In₂Ag₃ (space group P3̄m1) by DFT-r2SCAN -> first-neighbor distance r(Ag–In) 2.80 Å, shortest Ag–Ag bond length 2.82 Å
Y3Rh4In (space group R-3m) by DFT-r2SCAN -> interband imaginary permittivity ε″ at 3 eV 10, interband imaginary permittivity ε″ at 5 eV 11
Sr2CuIO6 (space group I4/m) by DFT-r2SCAN -> total magnetic moment per atom 0.01 μ_B/atom
LuBaLiS₃ (space group Cmcm) by DFT-r2SCAN -> E above hull 0.0 meV per atom, cohesive energy Ec 5.03 eV atom⁻¹, calculated density 5.02 g/cc
AlTi₃C₄ (space group Pm3̄m) by DFT-r2SCAN -> avg. Bader charge (Ti) 1.80 e, avg. Bader charge (Al) 2.44 e, avg. Bader charge (C) -1.96 e
TeS₂ (tellurium disulfide) (space group R3̄m) by r2SCAN+rVV10 -> electron band mass 0.20 m_0
Na₂Mn(SeO₄)₂·2H₂O (space group P2₁/c) by r2SCAN+U shifted to the HSE06 gap -> long-wavelength refractive index 1.66, high-frequency dielectric constant ε∞ 2.74, real part of the complex refractive index at 589 nm 1.68, long-wavelength Δn 0.020, birefringence value (Δn) at λ = 589 nm 0.021, Abbe number 48
Ba5Pu2O12 (space group P-1) by r2SCAN shifted to the HSE06 gap -> RI at 589 nm (vibration direction 47° from b) 2.09, principal refractive index at 589 nm (30° from a) 2.11, 589 nm refractive index for polarization 13° off the c-axis 2.14
V₄MnCoO₁₂ (space group P1) by r2SCAN+U -> mh at 22° to [100] 16 m_0, hole mass mh at 9 degrees from [011̄] 29 m_0, hole mass mh at 12 degrees from [11̄1̄] 35 m_0
PbTaTi₂ (space group P4/mmm) by DFT-r2SCAN -> ħω_p 3.84 eV, rms Fermi velocity ⟨v_F²⟩^(1/2) 4.18 ×10⁵ m/s, ρ·λ 14.5 ×10⁻¹⁶ Ω m², minimum plasma energy ħω_p 3.74 eV, max. plasma freq. 3.89 eV, resistivity–mean free path product along the best axis 13.1 ×10⁻¹⁶ Ω m²
ZrCoIrZn (space group F-43m), 193Ir Mössbauer spectrum by DFT-r2SCAN -> Ir IS vs. Ir metal 0.92 mm/s
Rb2NbI6 (space group C2/m) by r2SCAN+rVV10 shifted to the HSE06 gap -> long-wavelength refractive index 2.24, high-frequency dielectric constant ε∞ 5.02, real part of the complex refractive index at 589 nm 2.68, long-wavelength Δn 0.168, birefringence value (Δn) at λ = 589 nm 0.445, direct optical absorption onset E_onset at 1 μm⁻¹ 2.28 eV
RuSc₂Ge₂ (space group C2/m) by DFT-r2SCAN -> average volume of scandium atoms by Bader partitioning 11.9 Å³, average volume of ruthenium atoms by Bader partitioning 21.7 Å³, average volume of germanium atoms by Bader partitioning 22.4 Å³
Mg5InAl (space group P4/mmm) by DFT-r2SCAN -> real part of the dielectric constant at a wavelength of 633 nm -24, Im(ε) at 633 nm 22
SnCu₄Sb (space group F4̄3m) by DFT-r2SCAN -> 5s orbital population per Sb atom (occupied states) 1.8, barycentre of the filled part of the Sb 5s band referenced to the Fermi energy -9.16 eV, 5p orbital population per Sb atom (occupied states) 3.4, barycentre of the filled part of the Sb 5p band referenced to the Fermi energy -4.44 eV
Cr₂CoTl₂Se₆ (space group C2/m) by DFT-r2SCAN -> DOS(EF) (with SOC) 0.31 per eV per atom
CaCu2(P2O7)2 (space group P-1) by DFT-r2SCAN -> m*_DOS (electrons) 12 m_0, effective density of states at the conduction band edge at room temperature 1.1e+21 cm^-3, energy separation to the next conduction band 0.00 eV, valence-band hole effective mass 8.8 m_0, mh* (DOS) 6.4 m_0, effective density of states in the valence band at room temperature 4.1e+20 cm^-3
Mn₂CrV (space group P4/mmm) by DFT-r2SCAN -> 3d orbital population per V atom (occupied states) 4.0, barycentre of the filled part of the V 3d band referenced to the Fermi energy -1.90 eV, 3d orbital population per Cr atom (occupied states) 5.0, barycentre of the filled part of the Cr 3d band referenced to the Fermi energy -2.74 eV, 3d orbital population per Mn atom (occupied states) 5.7, barycentre of the filled part of the Mn 3d band referenced to the Fermi energy -3.04 eV
C18H34MnN4O14 (space group P-1) by r2SCAN+rVV10 -> opposite-spin valence band edge below the VBM 1.63 eV, CBM offset between the two spin channels 0.00 eV
CaAg2SiTe4 (space group I-42m) by r2SCAN+rVV10 -> average volume of silver atoms by Bader partitioning 25.4 Å³, average volume of calcium atoms by Bader partitioning 17.6 Å³, average volume of silicon atoms by Bader partitioning 15.8 Å³, average volume of tellurium atoms by Bader partitioning 43.6 Å³
WHBr₆ (space group P1̄) by r2SCAN+U+rVV10 shifted to the HSE06 gap -> 589 nm refractive index for polarization 69° off the c-axis 2.35, 589 nm refractive index for polarization 29° off the c-axis 2.60, principal refractive index at 589 nm (25° from a) 2.64
HoRbSe₂ (space group R3̄m) by r2SCAN+rVV10 -> B/G 1.60, P-wave velocity VP 3.71 km/s, transverse elastic wave velocity vt 2.17 km/s, average speed of sound 2.40 km/s, Debye temperature (ΘD) 231 K, minimum lattice thermal conductivity κ_min 0.47 W/(m·K)
GaTi₃N (space group P4/mbm) by DFT-r2SCAN -> density of states at the Fermi level 0.58 per eV per atom
YSc3(BO3)4 (space group P-1) by DFT-r2SCAN -> m*_DOS (electrons) 1.9 m_0, effective density of states at the conduction band edge at room temperature 6.7e+19 cm^-3, energy separation to the next conduction band 0.08 eV, valence-band hole effective mass 2.9 m_0, mh* (DOS) 4.0 m_0, effective density of states in the valence band at room temperature 2e+20 cm^-3
Bi₅SrO₉ (space group P1) by r2SCAN+rVV10 -> average volume of strontium atoms by Bader partitioning 17.1 Å³, average volume of bismuth atoms by Bader partitioning 19.9 Å³, average volume of oxygen atoms by Bader partitioning 15.6 Å³
C₈H₆ClN₃O₂S₄ (space group P1̄) by r2SCAN+rVV10 -> avg. Bader charge (C) 0.41 e, avg. Bader charge (H) 0.09 e, avg. Bader charge (O) -1.25 e, avg. Bader charge (N) -1.27 e, avg. Bader charge (S) 0.66 e, avg. Bader charge (Cl) -0.14 e
Co (cobalt metal) (space group Fm3̄m) by DFT-r2SCAN -> CIELAB lightness 84, color coordinate a* -5, CIELAB yellow-blue coordinate b* 10, chroma in the CIE L*a*b* colour space 11
FeGa2O4 (space group I41/amd) by r2SCAN+U -> ab-plane hole mass 3.7 m_0, m*h,∥c 4.3 m_0
HfTa3Mn4 (space group P4/mmm) by DFT-r2SCAN -> optical absorption per unit volume of a small spherical particle in water between 400 and 700 nm 7.0 μm²/μm³, optical absorption per unit volume of a small spherical particle in water between 700 and 1350 nm 3.4 μm²/μm³
Zn₂Cu₃Ca (space group P6/mmm) by DFT-r2SCAN -> width of the hyperbolic frequency range 0.00 eV, mean imaginary dielectric constant ε₂ due to interband transitions at wavelengths of 800 to 2500 nm 34
Ce₃Br₇Cl (space group P3m1) by r2SCAN+rVV10 -> volume per atom 37.4 Å³/atom
LaRh4Ge6 (space group I-42m) by DFT-r2SCAN -> first-neighbor distance r(Rh–Ge) 2.38 Å, first-neighbor distance r(La–Rh) 3.15 Å